Calculated properties

## corundum (aluminium oxide), La on the Al site adjacent to Mg on the Al site, most stable geometry for each charge state
HSE results
remark: the supercell may bias an open shell's anisotropy; not checked against measurements
ε(0/-1) − E_VBM at ΔV/V = -1.5% (hydrostatic): 1.518 eV
ε(0/-1) − E_VBM at ΔV/V = +1.5% (hydrostatic): 1.490 eV
thermodynamic transition level ε(0/-1) relative to the valence band maximum under -2% biaxial strain in the (001) plane: 1.589 eV
thermodynamic transition level ε(0/-1) relative to the valence band maximum under +2% biaxial strain in the (001) plane: 1.221 eV
CTL (0/-1) from the valence band edge at -1% strain, [100] uniaxial loading, most favourable orientation: 1.536 eV
CTL (0/-1) from the valence band edge at +1% strain, [100] uniaxial loading, most favourable orientation: 1.481 eV

## 3C-carborundum (space group #216), C-on-Si antisite adjacent to a C-on-Si antisite, most stable geometry for each charge state
HSE results
remark: a charge isn't stable at this strain; not checked against measurements
ε(+2/+1) − E_VBM at ΔV/V = -1.5% (hydrostatic): 0.171 eV
defect level (+2/+1) above Ev with -2% biaxial strain in the (001) plane, in the energetically preferred orientation: 0.222 eV

## monoclinic hafnium dioxide, Y on the Hf site adjacent to Cu in an interstitial position, most stable geometry for each charge state
HSE results
remark: the supercell may bias an open shell's anisotropy; not checked against measurements
ε(+1/0) − E_VBM at ΔV/V = -1.5% (hydrostatic): 2.690 eV
ε(+1/0) − E_VBM at ΔV/V = +1.5% (hydrostatic): 2.755 eV
thermodynamic transition level ε(+1/0) relative to the valence band maximum under -2% biaxial strain in the (001) plane: 2.712 eV
thermodynamic transition level ε(+1/0) relative to the valence band maximum under +2% biaxial strain in the (001) plane: 2.716 eV
Fermi level above EV at which the stable charge state changes between +1 and 0, at -1% strain under uniaxial stress along [100]: 2.700 eV
Fermi level above EV at which the stable charge state changes between +1 and 0, at +1% strain under uniaxial stress along [100]: 2.760 eV

## cubic yttrium(III) oxide (space group #206), Zr on the Y site adjacent to an O monovacancy, most stable geometry for each charge state
HSE results
remark: the spin is unsure; the supercell may bias an open shell's anisotropy; a doubtful electronic state; not checked against measurements
ε(0/-1) − E_VBM at ΔV/V = -1.5% (hydrostatic): 5.356 eV
ε(0/-1) − E_VBM at ΔV/V = +1.5% (hydrostatic): 5.256 eV
defect level (0/-1) above Ev with -2% biaxial strain in the (001) plane, in the energetically preferred orientation: 5.340 eV
defect level (0/-1) above Ev with +2% biaxial strain in the (001) plane, in the energetically preferred orientation: 5.178 eV
CTL (0/-1) from the valence band edge at -1% strain, [110] uniaxial loading, most favourable orientation: 5.304 eV
CTL (0/-1) from the valence band edge at +1% strain, [110] uniaxial loading, most favourable orientation: 5.275 eV

## zinc blende ZnSe (space group #216), Cu on the Zn site, most stable geometry for each charge state
HSE results
remark: not checked against measurements
ε(0/-1) − E_VBM at ΔV/V = -1.5% (hydrostatic): 0.654 eV
ε(0/-1) − E_VBM at ΔV/V = +1.5% (hydrostatic): 0.667 eV
defect level (0/-1) above Ev with -2% biaxial strain in the (001) plane, in the energetically preferred orientation: 0.640 eV
defect level (0/-1) above Ev with +2% biaxial strain in the (001) plane, in the energetically preferred orientation: 0.654 eV
CTL (0/-1) from the valence band edge at -1% strain, [110] uniaxial loading, most favourable orientation: 0.633 eV
CTL (0/-1) from the valence band edge at +1% strain, [110] uniaxial loading, most favourable orientation: 0.659 eV

## rhombohedral LaAlO3 (space group R-3c), Hf on Al's site next to Sr on La's site, in its lowest form at each charge
HSE results
remark: rough, as the host's stress is far from linear; the supercell may bias an open shell's anisotropy; not checked against measurements
ε(+1/0) − E_VBM at ΔV/V = -1.5% (hydrostatic): 0.089 eV
ε(+1/0) − E_VBM at ΔV/V = +1.5% (hydrostatic): 0.123 eV
thermodynamic transition level ε(+1/0) relative to the valence band maximum under +2% biaxial strain in the (001) plane: 0.108 eV
CTL (+1/0) from the valence band edge at -1% strain, [100] uniaxial loading, most favourable orientation: 0.028 eV
CTL (+1/0) from the valence band edge at +1% strain, [100] uniaxial loading, most favourable orientation: 0.097 eV

## hafnium zirconate (space group #7), La on the Zr site adjacent to Ti on the Hf site, ordered alloy, ground-state structure in each charge state
HSE results
remark: the supercell may bias an open shell's anisotropy; its two charges lie on unlike sites or axes; not checked against measurements
ε(-1/-2) − E_VBM at ΔV/V = -1.5% (hydrostatic): 3.980 eV
ε(-1/-2) − E_VBM at ΔV/V = +1.5% (hydrostatic): 3.852 eV
thermodynamic transition level ε(-1/-2) relative to the valence band maximum under -2% biaxial strain in the (001) plane: 3.997 eV
thermodynamic transition level ε(-1/-2) relative to the valence band maximum under +2% biaxial strain in the (001) plane: 3.894 eV
Fermi level above EV at which the stable charge state changes between -1 and -2, at -1% strain under uniaxial stress along [100]: 3.904 eV
Fermi level above EV at which the stable charge state changes between -1 and -2, at +1% strain under uniaxial stress along [100]: 3.918 eV

## wurtzite GaN (space group P63mc), As on N's site next to Be on Ga's site, in its lowest form at each charge
HSE results
remark: not checked against measurements
ε(+1/0) − E_VBM at ΔV/V = -1.5% (hydrostatic): 0.761 eV
ε(+1/0) − E_VBM at ΔV/V = +1.5% (hydrostatic): 0.774 eV
thermodynamic transition level ε(+1/0) relative to the valence band maximum under -2% biaxial strain in the (001) plane: 0.833 eV
thermodynamic transition level ε(+1/0) relative to the valence band maximum under +2% biaxial strain in the (001) plane: 0.622 eV
CTL (+1/0) from the valence band edge at -1% strain, [100] uniaxial loading, most favourable orientation: 0.846 eV
CTL (+1/0) from the valence band edge at +1% strain, [100] uniaxial loading, most favourable orientation: 0.812 eV